Computed values

Compound	Symmetry	Theory	Result
UOS	P4/nmm	r²SCAN	spin polarization of the current 100 %
cesium potassium sodium arsenide (CsK₃Na₂As₂)	P3m1	r2SCAN+rVV10	energy offset between the first and second valence bands 0.00 eV
Zr2CoNi3Si4	P-4m2	r²SCAN	bulk elastic modulus 186 GPa
RbLi₃(NO₃)₄	R32	r²SCAN	electron effective mass m_n* (density of states) 3.4 mₑ; effective density of states for electrons at T = 300 K 1.6e+20 cm^-3; spacing of the two lowest CBs 0.39 eV; valence-band hole effective mass 28 mₑ; m*_DOS,h 14 mₑ; N_v at 300 K 1.3e+21 cm^-3
Cu3Zn(P2O7)2	P21/c	r2SCAN+U	per-atom electron population of the occupied O(2p) states 5.1; VBM-referenced center of mass of the occupied O 2p partial DOS -3.15 eV
ZrTi2Rh3	P4/mmm	r²SCAN	bulk modulus −V(∂P/∂V) 183 GPa
PaSnBr6	C2/m	r2SCAN+rVV10	atomic volume 35.5 Å^3/atom
intermetallic MoIr₂Zn	P4/mmm	r²SCAN	elastic shear modulus 137 GPa; modulus of elasticity 350 GPa; Poisson's ratio 0.28; density ρ 15.9 g cm⁻³; bulk modulus −V(∂P/∂V) 264 GPa; universal anisotropy index A^U 0.54
intermetallic Mg₈Zn₂Ga	C2/m	r²SCAN	ρλ product along the least favorable axis 14.7 ×10⁻¹⁶ Ω m²
Sr2CeTa2N6	I4/mmm	r2SCAN shifted to the HSE06 gap	static refractive index n(0) 2.86; electronic part of the relative permittivity (ε_el) 8.17; index of refraction n for 589 nm light 3.59; zero-frequency electronic birefringence Δn(0) 0.137; birefringence Δn at 589 nm 0.616; direct optical absorption onset E_onset at 1 μm⁻¹ 1.87 eV
rubidium manganese sulfide (Rb₆MnS₄)	P6₃mc	r2SCAN+rVV10	avg. Bader charge (Rb) 0.77 e; avg. Bader charge (Mn) 1.14 e; avg. Bader charge (S) -1.44 e
C₂₈H₂₄CoN₁₈	P-1	r2SCAN+rVV10	EFG V_zz (Co) 11.5 ×10²¹ V/m²; asymmetry parameter of the electric field gradient at Co 0.54; abs(C_Q) for Co 117 MHz; frequency of the uppermost Co NQR line 24.4 MHz